Computed values

| crystal | system | method | remark | result |
|---|---|---|---|---|
| wurtzite Al0.67Sc0.33N with Si on 6.25% of the cation sites and compensating vacancies on 2.08% of the cation sites | stress-free, one quasi-random Al28Sc16Si3N48 cell, single domain | r²SCAN+rVV10 | not checked against measurements | elastic constant C11 304 GPa; elastic constant C12 144 GPa; elastic constant C13 125 GPa; elastic constant C33 204 GPa; elastic constant C44 93 GPa |
| wurtzite Al₀.₆₇Sc₀.₃₃N co-doped with Ca (2.08% of cation sites) and Si (2.08% of cation sites) | zero stress, single Al₃₀Sc₁₆SiCaN₄₈ SQS, monodomain state | DFT (PBEsol) | not checked against measurements | elastic constant C11 288 GPa; elastic constant C12 144 GPa; elastic constant C13 131 GPa; elastic constant C33 185 GPa; elastic constant C44 94 GPa |
| polar orthorhombic (Pca21) HfO2 with Lu on 12.5% of the cation sites and compensating vacancies on 3.12% of the O sites | stress-free, one quasi-random Hf28Lu4O62 cell, single domain, axis 1 the long one and 3 along the polarization as counted from fluorite | DFT (LDA) | not checked against measurements | elastic constant C11 368 GPa; elastic constant C22 400 GPa; elastic constant C33 404 GPa; elastic constant C23 142 GPa; elastic constant C13 132 GPa; elastic constant C12 161 GPa |
| wurtzite ZnO alloyed with Ca at 8.33% of the cation sites | (0001) layer biaxially strained by +3%, one quasi-random Zn₄₄Ca₄O₄₈ structure, one polar domain | DFT (LDA) | not checked against measurements | elastic constant C11 201 GPa; elastic constant C12 120 GPa; elastic constant C13 107 GPa; elastic constant C33 149 GPa; elastic constant C44 44 GPa |
| wurtzite AlN co-doped with Li (4.17% of cation sites) and Hf (8.33% of cation sites) | zero stress, single Al₄₂Hf₄Li₂N₄₈ SQS, monodomain state | hybrid DFT (HSE06) | not checked against measurements | elastic constant C11 355 GPa; elastic constant C12 136 GPa; elastic constant C13 116 GPa; elastic constant C33 307 GPa; elastic constant C44 110 GPa |
| Be/O co-substituted wurtzite Al₀.₇₅Sc₀.₂₅N (8.33% of cation sites Be, 8.33% of anion sites O) | zero stress, single Al₃₂Sc₁₂Be₄N₄₄O₄ SQS, monodomain state | DFT (LDA) | not checked against measurements | elastic constant C11 286 GPa; elastic constant C12 131 GPa; elastic constant C13 118 GPa; elastic constant C33 208 GPa; elastic constant C44 98 GPa |
| Pca2₁ HfO₂ with 3.12% Be on cation sites, compensated by vacancies on 1.56% of O sites | (001) film, 0% biaxial strain, Hf₃₁BeO₆₃ SQS cell, single domain, axis 1 = long axis, axis 3 ∥ P (fluorite reference) | DFT (LDA) | not checked against measurements | elastic constant C11 397 GPa; elastic constant C22 389 GPa; elastic constant C33 372 GPa; elastic constant C23 127 GPa; elastic constant C13 130 GPa; elastic constant C12 162 GPa |
| Si/C co-substituted wurtzite Al₀.₆₇Sc₀.₃₃N (8.33% of cation sites Si, 8.33% of anion sites C) | zero stress, single Al₂₈Sc₁₆Si₄C₄N₄₄ SQS, monodomain state | DFT (PBEsol) | not checked against measurements | elastic constant C11 299 GPa; elastic constant C12 154 GPa; elastic constant C13 130 GPa; elastic constant C33 188 GPa; elastic constant C44 102 GPa |
| Pca2₁ HfO₂ with 12.5% Cr on cation sites, compensated by vacancies on 3.12% of O sites | mechanically free, single Hf₂₈Cr₄O₆₂ SQS, monodomain, long axis as 1, polarization as 3, sign of P taken from the fluorite reference | DFT (LDA) | not checked against measurements | elastic constant C11 383 GPa; elastic constant C22 384 GPa; elastic constant C33 392 GPa; elastic constant C23 142 GPa; elastic constant C13 131 GPa; elastic constant C12 161 GPa |
| w-AlN with 6.25% Zr and 2.08% compensating vacancies on the cation sublattice | (0001) layer biaxially strained by +2%, one quasi-random Al₄₄Zr₃N₄₈ structure, one polar domain | DFT (LDA) | not checked against measurements | elastic constant C11 330 GPa; elastic constant C12 123 GPa; elastic constant C13 116 GPa; elastic constant C33 247 GPa; elastic constant C44 117 GPa |
| wurtzite ZnO alloyed with Be at 8.33% of the cation sites | (0001) layer biaxially strained by 0%, one quasi-random Zn₄₄Be₄O₄₈ structure, one polar domain | r²SCAN+rVV10 | not checked against measurements | elastic constant C11 221 GPa; elastic constant C12 133 GPa; elastic constant C13 118 GPa; elastic constant C33 235 GPa; elastic constant C44 41 GPa |
| wurtzite GaN co-doped with Mg (6.25% of cation sites) and W (2.08% of cation sites) | zero stress, single Ga₄₄Mg₃WN₄₈ SQS, monodomain state | r²SCAN+rVV10 | not checked against measurements | elastic constant C11 342 GPa; elastic constant C12 133 GPa; elastic constant C13 98 GPa; elastic constant C33 364 GPa; elastic constant C44 91 GPa |